| Compound | Symmetry | System | Functional | Remark | Result |
|---|---|---|---|---|---|
| aluminum-doped HfO<sub>2</sub>, antipolar orthorhombic phase (Pbca), 12.5% of cation sites doped, 3.12% of oxygen sites vacant as compensation | - | polar-phase (111) in-plane lattice, ε<sub>∥</sub> = +2%, this phase in its lowest-energy epitaxial orientation, single quasirandom Hf<sub>28</sub>Al<sub>4</sub>O<sub>62</sub> supercell | r2SCAN+rVV10 | not checked against measurements; the monoclinic phase is strongly distorted | energy relative to the monoclinic film 27.4 meV per formula unit |
| amorphous Al2O3 between TaN(001) electrodes | - | O atom (bonded to 3 Al at 1.74 to 1.79 Å; 4.7 Å into the amorphous Al2O3 from the electrode's outer plane) in a stack | LAK ΔSCF on r2SCAN geometries | atoms' shifts narrowly missed their lab check; one small model of the interface; the stack has a lower, rebuilt form; the shift's zero is unsure by a few tenths of an eV | core-level O 1s binding-energy shift (relative to the mean line 3 to 5.5 Å from the metal in the amorphous Al2O3) 0.37 eV |
| Nb substituting for one Ru atom at a depth of 3.0 Å in Ru(10-10) | - | - | r2SCAN+rVV10 on rescaled rev-vdW-DF2 geometries | the same calculation in rev-vdW-DF2 missed its lab check on pure metals | substitution energy (Nb taken from solid Nb, Ru returned to solid Ru) -0.92 eV; segregation energy (from the like site 4.6 Å deep, negative if this site is favored) -0.28 eV |
| alpha-quartz silicon(IV) oxide | - | F–C defect pair (F<sub>i</sub>–C<sub>Si</sub>), spin-polarized, total moment 0 μB at charge state +1 and 1 μB at charge state 0 | DD-r2SCAN | the same atoms are lower as another defect; a lower electronic state was found; it has rearranged away from the named sites; such barriers missed their lab check, and real ones can be far lower | Marcus capture barrier (electron capture at charge +1) 0.08 eV; Marcus capture barrier (hole capture at charge 0) 0.01 eV |
| an isolated pair of neutral La and Re atoms | - | lowest electronic state found, head-on collision, by centre-of-mass energy | scalar-relativistic CCSD(T) | not checked against measurements; lacks spin-orbit coupling, which matters here; less sure, as one determinant describes the pair poorly | distance of closest approach (at 300 eV) 1.011 Å |
| ordered Mg<sub>0.125</sub>Zn<sub>0.875</sub>Se | F-43m, no. 216 | Zr-for-Zn substitution (ZrZn), ordered alloy, Wyckoff position 4b, coordinated by 4 Se at an average distance of 2.47 Å | r2SCAN | - | Bader charge of the Zr atom (defect charge +2) 2.01 e; Bader charge of the Zr atom (defect charge +1) 1.75 e; Bader charge of the Zr atom (defect charge 0) 1.42 e |
| clean Ge(111)-2×2 with adatoms | - | reaction B(CH3)3(g) → B(CH3)2* + CH3* (dissociative adsorption; B(CH3)2 goes to the Ge rest atom and CH3 to the Ge adatom) at an adatom and the nearest rest atom (bare Ge and bare Ge), 1.66 nm² cell | rev-vdW-DF2//r2SCAN+rVV10 | not checked against measurements | adsorption energy before reaction (negative if bound) -0.38 eV; reaction energy (from the separated reactants to the product) -0.26 eV; reaction energy (from the separated reactants to the product, at the best site found) -0.54 eV |
| copper dialuminide (CuAl<sub>2</sub>) | I4/mcm, no. 140 | isolated 0.8 nm thick (100) slab, 8 atomic planes, both surfaces truncated at the Al plane 1.09 Å above the next Al plane, ordered array of 3.5 F adatoms per nm² on the upper surface, current in the [010] direction at 300 K | r2SCAN | not checked against measurements | ballistic conductance per width (Fermi level shifted by -0.2 eV) 6.79 G₀/nm |
| amorphous HfO<sub>2</sub> with 6.7 F atoms/nm² | - | surface Hf atom (bonded to 7 O, and to Cl of the adsorbate; 3.8 Å below the adsorbate-free surface's top heavy atom) beside intact adsorbed BCl3, areal coverage of 0.84 per square nanometer | PBEsol ΔSCF on r2SCAN+rVV10 geometries | its lab check passed, but had no case like this; one small patch, and a learned potential made the glass; the surface is metastable, as it has a lower form; its calibration, in a metal, may not carry over; less sure for a transition metal in a compound | core-level Hf 4f7/2 binding energy (from the vacuum level of the adsorbate-free surface, calibrated to one measured line) 22.18 eV |
| amorphous Ga-Zn oxide (Ga:Zn = 1:1) | - | O vacancy holding one H (charge 0; as H on metal; the missing O was bonded to 1 Ga and 3 Zn; nearest metals Zn at 1.9 Å, Zn at 2.1 Å, Ga at 2.1 Å, Zn at 3.0 Å and Ga at 3.3 Å) | HSE06 on r2SCAN geometries | not checked against measurements; a learned potential made the glass; the structure isn't a minimum in HSE06; it may ionize in a larger cell; this form is never the stable one in HSE06 | standard deviation of the whole ESR pattern from In, Ga and H hyperfine splittings 8.5 mT; standard deviation of the whole ESR pattern from In, Ga and H hyperfine splittings (without the nucleus that adds most) 6.4 mT; participation ratio of the spin (as a share of a cell of about 160 atoms) 0.042 |
| Si substituting for Ni at the coincidence interface of Si-terminated NiSi2(111) with N-terminated TiN(111) | - | 0.88 nm² per antisite atom, 7:12 surface unit cells, rotation angle 10.9°, misfit strains of -2.8% and -2.8% taken up by TiN | RPBE | not checked against measurements; an idealized interface, with no sites tried inside the TiN | segregation energy from a substitutional site in bulk NiSi2 (negative if bound) (most stable site) -1.31 eV |
| 4H-carborundum | - | Pt-for-Si substitution (PtSi), 4H polytype, charge 0, spin 1, on the hexagonal site of Si, about Cs symmetry, nucleus: C with 3 Si at 1.85 to 1.86 Å and 1 Pt at 2.09 Å, 2.09 Å from the atom with the most spin | PBEsol on HSE06 geometries | the ground state is unsure | isotropic ¹³C hyperfine coupling a 17.3 MHz; axial ¹³C hyperfine coupling b (A∥ = a + 2b) 8.93 MHz; net spin on the atom (in its Voronoi cell) 0.232 electrons |
| amorphous In-Ga-Zn oxide (In:Ga:Zn = 3:1:2) | - | O atom (neighbours Zn at 1.92 Å (which has 4 O), Ga at 1.92 Å (5 O), In at 2.05 Å (6 O)), defect-free, quenched sample 5, 1 eV broadening, energy scale calibrated to ZnO's measured peak | r2SCAN with half a core hole | such values missed their lab check; a learned potential made the glass | onset of the O K-edge absorption (where the cross-section reaches 0.25 Mb) 531.54 eV; centroid of the O K-edge absorption (over 528 to 548 eV) 538.81 eV; peak energy of the O K-edge absorption (1st of 4 peaks) 534.3 eV; peak energy of the O K-edge absorption (2nd of 4 peaks) 538.5 eV; peak energy of the O K-edge absorption (3rd of 4 peaks) 540.7 eV; peak energy of the O K-edge absorption (4th of 4 peaks) 545.1 eV |
| Pd_6/θ-TaN(0001) with 1 ML NH occupying the next N sites | - | non-reacted adsorption configuration | PBEsol | the same calculation in r2SCAN+rVV10 missed its lab check; a lower flat form between the capping groups may have been missed; a larger cell may hold a lower, longer shape; an idealized termination | energy of the heaped or upright form less the flat-lying form -2.06 eV |
| 6-atom Re nucleus on a Cu(111) substrate | - | lowest-energy 3D or upright configuration | r2SCAN+rVV10 | - | shortest Re-Re distance within the cluster 2.34 Å; shortest distance to a surface Cu atom 2.49 Å; net Bader charge on the cluster 0.53 e; net Hirshfeld spin moment on the cluster 1.6 μB; adhesion energy against the free cluster frozen in this shape (positive if bound) 12.56 eV |
| elemental rhodium (Rh) | Fm-3m, no. 225 | Co solute atom at the (111) surface, unreconstructed vicinal (332) surface, close-packed B-type steps (triangular microfacet), terrace width 12.3 Å, one Co atom per 8.0 Å of step length | PBEsol | the same calculation in r2SCAN+rVV10 missed its lab check | binding energy to the step (from its best terrace site to its best step site, positive if it gathers at steps) 0.14 eV; change in the step energy per length (on moving the Co from the terrace to the step) -17 meV/Å; log10 of the ratio of its best step site's occupancy to its best terrace site's (dilute Boltzmann estimate at 25 °C) 2.3; log10 of the ratio of its best step site's occupancy to its best terrace site's (dilute Boltzmann estimate at 200 °C) 1.5; log10 of the ratio of its best step site's occupancy to its best terrace site's (dilute Boltzmann estimate at 400 °C) 1.0 |